DFT results

DFT-HSE06 run on CoAuIn3 (P3m1), (11-20) surface, 4.5 Å film finished: density of states N(E) averaged over approximately EF ± 0.2 eV = 0.416 states/eV per atom
DFT-PBEsol run on Mn3Fe3Ni4 (P4/mmm) (remark: doubtful) finished: density of states N(E) averaged over approximately EF ± 0.2 eV = 1.156 states/eV per atom, spin polarization near EF = 32.70 %, arithmetic mean of the Voigt and Reuss shear moduli = 126.1 GPa, aggregate Young's modulus Y (VRH) = 318.1 GPa, second-order elastic constant C11 = 441.8 GPa, second-order elastic constant C12 = 50.14 GPa